Simulation summary

MgTiF6 (space group Fm-3m)
functional: HSE06
density: 2.714 g/cm³
mean distance to the nearest neighbour: 1.880 Å
lattice constant a: 7.695 Å
mean distance from the Ti site to its 6 nearest neighbours: 1.865 Å

Ti2CaBaO6 (space group R3, #146)
functional: r²SCAN
density: 4.669 g/cm³
mean distance to the nearest neighbour: 2.004 Å
lattice constant a: 5.365 Å
lattice constant c: 15.80 Å
mean distance from Ca to its 6 nearest neighbours: 2.366 Å
mean distance from Ba to its 6 nearest neighbours: 2.695 Å

WHfSe2Te2 (space group P-6m2, #187)
functional: rVV10
density: 8.369 g/cm³
mean distance to the nearest neighbour: 2.754 Å
lattice constant a: 3.583 Å
lattice constant c: 13.84 Å
mean distance from the W site to its 6 nearest neighbours: 2.628 Å

ZrCu2Ga (space group P63/mmc)
functional: r²SCAN
density: 7.909 g/cm³
mean distance to the nearest neighbour: 2.566 Å
lattice constant a: 4.165 Å
lattice constant c: 8.051 Å
mean distance from the Ga site to its 6 nearest neighbours: 2.513 Å

PbZr2Y2Sb (space group Imma, #74)
functional: r²SCAN
density: 7.271 g/cm³
mean distance to the nearest neighbour: 3.112 Å
lattice constant a: 6.178 Å
lattice constant b: 6.180 Å
lattice constant c: 16.49 Å
mean distance from Pb to its 9 nearest neighbours: 3.142 Å

Bi4Te3 (space group R-3m)
functional: r2SCAN+D3(BJ)
density: 8.255 g/cm³
mean distance to the nearest neighbour: 3.088 Å
lattice constant a: 4.441 Å
lattice constant c: 86.12 Å
mean distance from the Te site to its first shell of neighbours: 3.164 Å
experimental value: Bi4Te3 (pilsenite, R-3m): density 8.45 g/cm³

V2SbS (space group R3m, #160)
functional: r²SCAN
density: 6.533 g/cm³
mean distance to the nearest neighbour: 2.420 Å
lattice constant a: 3.431 Å
lattice constant c: 19.13 Å
mean distance from the V site to its 3 nearest neighbours: 2.285 Å

PdRh2Pt (space group I-4m2)
functional: r²SCAN
density: 14.65 g/cm³
mean distance to the nearest neighbour: 2.729 Å
lattice constant a: 3.860 Å
lattice constant c: 7.723 Å
mean distance from the Pd site to its 12 nearest neighbours: 2.730 Å

Mg2CsKAs2 (space group P4mm, #99)
functional: r²SCAN
density: 3.470 g/cm³
mean distance to the nearest neighbour: 2.994 Å
lattice constant a: 4.582 Å
lattice constant c: 8.442 Å
mean distance from the Cs site to its 9 nearest neighbours: 3.772 Å

Sc2BaTe4 (space group Cccm, #66)
functional: HSE06
density: 4.436 g/cm³
mean distance to the nearest neighbour: 2.910 Å
lattice constant a: 7.376 Å
lattice constant b: 12.22 Å
lattice constant c: 12.25 Å
mean distance from the Sc site to its 4 nearest neighbours: 2.800 Å

KIF (space group I4/mmm)
functional: HSE06
density: 3.585 g/cm³
mean distance to the nearest neighbour: 2.596 Å
lattice constant a: 4.069 Å
lattice constant c: 20.70 Å
mean distance from the K site to its 5 nearest neighbours: 2.823 Å

VSrAsO6 (space group P312, #149)
functional: r²SCAN
density: 4.510 g/cm³
mean distance to the nearest neighbour: 1.914 Å
lattice constant a: 4.950 Å
lattice constant c: 5.370 Å
mean distance from the Sr site to its 6 nearest neighbours: 2.530 Å

HfAgCuMgTe4 (space group I-4, #82)
functional: r²SCAN
density: 5.813 g/cm³
mean distance to the nearest neighbour: 2.669 Å
lattice constant a: 6.374 Å
lattice constant c: 12.44 Å
mean distance from Cu to its 4 nearest neighbours: 2.597 Å
mean distance from Ag to its 4 nearest neighbours: 2.812 Å

Sr3CaTe4 (space group Cmmm)
functional: HSE06
density: 4.657 g/cm³
mean distance to the nearest neighbour: 3.282 Å
lattice constant a: 9.360 Å
lattice constant b: 13.24 Å
lattice constant c: 4.681 Å
mean distance from Sr to its 6 nearest neighbours: 3.328 Å

FeNaO6Br (space group P312, #149)
functional: HSE06
density: 4.034 g/cm³
mean distance to the nearest neighbour: 1.853 Å
lattice constant a: 4.804 Å
lattice constant c: 5.247 Å
mean distance from the Br site to its 6 nearest neighbours: 1.770 Å

Rb2NaAlF6 (space group P-3m1)
functional: HSE06
density: 3.072 g/cm³
mean distance to the nearest neighbour: 2.077 Å
lattice constant a: 6.077 Å
lattice constant c: 5.661 Å
mean distance from the Na site to its 6 nearest neighbours: 2.288 Å